Computed values

## alpha-Al2O3 (space group R-3c), C on O's site next to N on O's site, charge +1, spin 1, about C1 symmetry, nucleus: Al with 5 O at 1.86 to 1.98 Å and 1 N at 1.96 Å, 2.76 Å from the atom with the most spin
DD-PBE0 on HSE06 geometries results
remark: the ground state is unsure
e²qQ/h of ²⁷Al: 3.36 MHz
atomic spin population (Voronoi partitioning): 0.027 electrons

## wurtzite AlN (space group P63mc), vacancy–vacancy defect pair (Vac_N–Vac_Al), charge -1, spin 1/2, about Cs symmetry, nucleus: Al with 4 N at 1.85 to 1.91 Å, 3.03 Å from the atom with the most spin, mean of 2 alike
hybrid DFT (HSE06) results
e²qQ/h of ²⁷Al: -3.40 MHz
EFG asymmetry parameter η: 0.75
atomic spin population (Voronoi partitioning): 0.005 electrons
local s-channel spin population (PAW-sphere projection): 0.001 electrons
site-projected net spin of p character (PAW sphere): 0.002 electrons
Nd↑ − Nd↓ in the atom's PAW sphere: 0.001 electrons